Simulation summary

Task: estimate the HSE06 on r2SCAN+rVV10 geometries result for a free-standing (101) film of 8 cation layers cut from polar orthorhombic (Pca21) ZrO2 (polar axis c, with 2 × (F⁻ added on the positive face and O replaced by F on the negative face) per 37 Å² cell) (remark: not checked against measurements; the k-mesh can miss a band edge).
Answer: ionisation energy EI on the P+ side 8.31 eV, ionization potential (IP) of the negative polar face 6.43 eV, E_vac − E_CBM at the positive polar face 3.42 eV, electron affinity (EA) on the face with negative polarisation charge 1.53 eV and calculated VBM–CBM gap (counting any surface states) 4.90 eV

Q: What does one-shot HSE06 on r2SCAN+rVV10 orbitals and geometries give for a t-Hf₀.₅Zr₀.₅O₂ (112) slab in vacuum (P42/nmc, 8 cation layers) (3 HCl adsorbed on each side of the slab per 37 Å² cell, Hf and Zr on alternating planes, indexed to a 3.6 × 3.6 × 5.2 Å bulk cell) (remark: not checked against measurements; it may have no barrier to the lower form; sensitive to the arrangement of H; only metastable; the k-mesh can miss a band edge)?
A: The E_vac − E_VBM averaged over both surfaces is 8.75 eV, the electron affinity averaged over both surfaces is 3.91 eV and the calculated VBM–CBM gap (counting any surface states) is 4.84 eV.

Task: estimate the r2SCAN+rVV10 result for a (112̄0)-cut slab of B4 (wurtzite, P63mc) ZnO with 10 cationic layers and vacuum on both sides (without adsorbed species) (remark: not checked against measurements; the k-mesh can miss a band edge).
Answer: E_vac − E_VBM averaged over both surfaces 6.25 eV, electron affinity averaged over both surfaces 4.81 eV and calculated VBM–CBM gap (counting any surface states) 1.45 eV

Task: estimate the one-shot HSE06 on r2SCAN+rVV10 orbitals and geometries result for a free-standing (110) film of 10 cation layers cut from rock salt (Fm-3m) MgO (2×2 cell, with 2 × (O replaced by NH) on each face per 50 Å² cell) (remark: this method missed its lab check; sensitive to the arrangement of H; the k-mesh can miss a band edge).
Answer: bulk-referenced ionization potential on the side with the higher vacuum level 6.87 eV and ionization energy from the bulk VBM at the surface with the lower vacuum level 6.65 eV

Q: What does one-shot HSE06 on r2SCAN+rVV10 orbitals and geometries give for a free-standing (111) film of 5 cation layers cut from monoclinic (P21/c) HfO2 (bare) (remark: not checked against measurements; the k-mesh can miss a band edge)?
A: The E_vac − E_VBM averaged over both surfaces is 7.93 eV, the electron affinity averaged over both surfaces is 2.17 eV and the calculated VBM–CBM gap (counting any surface states) is 5.76 eV.

Task: estimate the r2SCAN+rVV10 result for an unsupported monoclinic θ-Al₂O₃(001) film (C2/m, 6 cation layers) (indexed on a 11.8 × 2.9 × 5.6 Å cell, 2×1 cell, with 1 × (O added as a peroxide) on each face per 34 Å² cell) (remark: the same calculation in HSE06 missed its lab check; the k-mesh can miss a band edge).
Answer: ionization energy (IE) from the bulk VBM to the mean vacuum level of the two faces 7.60 eV

Q: What does one-shot HSE06 on r2SCAN+rVV10 orbitals and geometries give for an unsupported ultrathin film of rutile-phase SnO₂ (P42/mnm) consisting of 6 cation planes parallel to (100) (2×1 in-plane cell, uptake of 2 NH₃ per face per 30 Å²) (remark: not checked against measurements; sensitive to the arrangement of H; the k-mesh can miss a band edge)?
A: The E_vac − E_VBM averaged over both surfaces is 5.79 eV.

Task: estimate the one-shot HSE06 on r2SCAN+rVV10 orbitals and geometries result for an unsupported ultrathin film of rutile-phase TiO₂ (P42/mnm) consisting of 6 cation planes parallel to (100) (2×2 cell, with 1 × (O replaced by 2 F) on each face per 54 Å² cell) (remark: this method missed its lab check; the k-mesh can miss a band edge).
Answer: bulk-referenced ionization potential on the side with the higher vacuum level 8.57 eV and ionization energy from the bulk VBM at the surface with the lower vacuum level 8.54 eV

Q: What does r2SCAN+rVV10 give for a (112̄0)-cut slab of B4 (wurtzite, P63mc) GaN with 10 cationic layers and vacuum on both sides (each surface carrying 1 added HF per 29 Å²) (remark: not checked against measurements; sensitive to the arrangement of H; the k-mesh can miss a band edge)?
A: The E_vac − E_VBM averaged over both surfaces is 6.92 eV, the electron affinity averaged over both surfaces is 4.72 eV and the calculated VBM–CBM gap (counting any surface states) is 2.19 eV.

Q: What does r2SCAN+rVV10 give for an isolated slab with 6 metal-atom layers built from bulk P21/c HfO₂ in the (1̄11) orientation (bare, doped with 1 Ti for Hf per 44 Å² cell, dopants in the second cation layer) (remark: not checked against measurements; the k-mesh can miss a band edge)?
A: The vacuum level on the side nearer the dopants minus the valence band edge energy is 6.82 eV, the energy from the valence band maximum to the vacuum level at the far face is 6.78 eV, the electron affinity (E_vac − EC), near-dopant face is 3.88 eV, the electron affinity of the far surface is 3.84 eV and the calculated VBM–CBM gap (counting any surface states) is 2.94 eV.

Task: estimate the one-shot HSE06 on r2SCAN+rVV10 orbitals and geometries result for a (100) slab in vacuum with 5 cation layers cleaved from bulk α-PbO₂-type GeO₂ (space group Pbcn) (4.3 x 5.3 x 4.8 Å reference cell for hkl, uncovered surfaces) (remark: this method missed its lab check; the k-mesh can miss a band edge).
Answer: ionization energy (IE) from the bulk VBM to the mean vacuum level of the two faces 10.12 eV